First-principles data

Compound  Case  Theory  Remark  Result
a free-standing (111) film of 3 cation layers cut from monoclinic (P21/c) Hf0.5Zr0.5O2  Hf and Zr in alternate planes, with 4 H2O taken up on each face per 49 Å² cell  one-shot HSE06 on r2SCAN+rVV10 orbitals and geometries  not checked against measurements; sensitive to the arrangement of H; the k-mesh can miss a band edge  ionisation energy I measured to the upper of the slab's two vacuum levels 7.18 eV; ionization potential (IP) at the face with the lower vacuum level 7.07 eV; electron affinity E_ea of the termination with the higher vacuum energy 1.37 eV; lower-vacuum-level-side electron affinity 1.26 eV; calculated VBM–CBM gap (counting any surface states) 5.81 eV
non-crystalline InGaZnO₄ formed by cooling at 3 kelvin per picosecond  O atom (bonded to 1 Ga and 3 Zn; 3.09 Å from the defect) at an O vacancy holding one H (charge +1; as H on metal; the missing O was bonded to 2 In, 1 Ga and 1 Zn; nearest metals Ga at 1.6 Å, Zn at 2.0 Å, In at 2.2 Å, In at 2.6 Å and Zn at 3.3 Å)  r²SCAN  such values missed their lab check; a learned potential made the glass  C_Q(¹⁷O) 2.72 MHz; electric-field-gradient (EFG) asymmetry η 0.41
LiF(100)  reaction Li* + PMe3(g) → Li(PMe3)* at a top Li atom (originally bonded to 5 F), 1.18 nm² cell  ωB97M-V//r2SCAN+rVV10  not checked against measurements  ΔE_uptake of the ligand -0.42 eV
amorphous In-Zn-O with In:Zn = 1:5  O atom (bonded to 4 Zn; 3.59 Å from the defect) at an O vacancy holding one H (charge +1; as H on metal; the missing O was bonded to 1 In and 3 Zn; nearest metals Zn at 1.9 Å, Zn at 2.0 Å, In at 2.4 Å, Zn at 2.8 Å and Zn at 3.1 Å)  HSE06 on r2SCAN geometries  such values missed their lab check; a learned potential made the glass  C_Q(¹⁷O) 3.23 MHz
a-In–Ga–Zn–O with cation ratio In:Ga:Zn = 3:1:1  O atom (neighbours Ga at 1.96 Å (which has 3 O), In at 2.15 Å (4 O), In at 2.23 Å (5 O), In at 2.35 Å (6 O); 2.56 Å from the defect) at an O vacancy holding one H (charge 0; as H on metal; the missing O was bonded to 3 In and 1 Ga; nearest metals Ga at 1.6 Å, In at 2.3 Å, In at 2.5 Å, In at 3.6 Å and Ga at 3.8 Å)  r²SCAN  a learned potential made the glass; it may ionize in a larger cell; this form is never the stable one in HSE06  local s spin magnetization inside the PAW sphere 0.013 electrons; p-electron spin moment of the atom within its PAW sphere 0.057 electrons
wurtzite-phase ZnO(0001) ALD starting surface with 5.6 bridging hydroxyls (OH) per nm²  reaction O-H* + InMe3 → O-InMe2* + CH4 (first ligand exchange), 1.08 nm² surface cell  transition-state theory on HSE06-D3(BJ)//r2SCAN+rVV10  r2SCAN+rVV10 missed its lab check on barriers; the polar slab has an unscreened field  log10 k (s⁻¹) for barrier crossing from the adsorbed state, 100 °C 2.9; log10 k (s⁻¹) for barrier crossing from the adsorbed state, 200 °C 5.0; log10 k (s⁻¹) for barrier crossing from the adsorbed state, 300 °C 6.4; log10 k (s⁻¹) for barrier crossing from the adsorbed state, 400 °C 7.4
Hf single atom + V_S(top) + V_S(bottom), nearest pair, in free-standing 1T-ZrS₂ monolayer  -  HSE06+rVV10 on r2SCAN+rVV10 geometries  the same calculation in r2SCAN+rVV10 missed its lab check; includes a lasting relaxation of the sheet; the empty opening is metastable  transition-state energy for penetration relative to the free atom -4.29 eV; transition-state energy for passing through the sheet, relative to an adatom on the pristine sheet 1.10 eV
Cl_O defect in a-In-Ga-Zn-O with a cation ratio of In:Ga:Zn = 10:1:1  oxygen position formerly bound to gallium (1.84 Å) and indium (2.04, 2.14 Å), electron chemical potential at the CBM, atomic references ½Cl₂ and ½O₂  r²SCAN  a learned potential made the glass; not checked against measurements; one site in one model; the ion has left its site, so it's more like an interstitial near a neutral vacancy; in a larger cell the conduction band may take its electrons; includes a lasting rearrangement of the glass  defect formation energy, q = -1 2.47 eV